compound & symmetry & case & theory & perpendicular strain ε_⊥ along the (11-20) normal [%] \\
\hline
GaAl2As3 & P3m1 & +2% biaxial strain in the (11-20) plane & r2SCAN & -1.006 \\